We ran HSE03 on the Ag$_{4}$Al$_{3}$ (100) surface (#71) (7.6 Å film) (remark: doubtful: it includes the strain energy of another functional's geometry) and found that its γ$_{surf}$ is 0.9 J/m^2.
When the NaMoF$_{6}$ (001) surface (#225) (8.4 Å film) is calculated with MACE-MPA-0 (machine-learned potential), the γ$_{surf}$ is 0.1 J/m^2.
We ran PBEsol on Sc$_{4}$Ge$_{3}$ (#220) (remark: doubtful: the average over energy may be far from the value at the Fermi level itself, and can even change the other way) and found that its average DOS within approximately ±0.4 eV of the Fermi level is 0.517 states/eV per atom.
When the LuAg$_{4}$ (101) surface (#87) (10.5 Å film) is calculated with PBEsol (remark: doubtful), the average DOS within approximately ±0.2 eV of the Fermi level is 0.480 states/eV per atom.